DFT results

Formula & Space group & Case & Functional & Result \\
\hline
Zr2MoCu & P4/mmm, no. 123 & - & PBEsol & lowest zone-center optical phonon frequency (negative if imaginary) 100.7 cm^-1 \\
fluorite-type AuIn2 & - & Cr-for-Au substitution, 1 in every 8 substituted & PET-OMat-S (machine-learned potential) & substitution energy E_sub 1.57 eV \\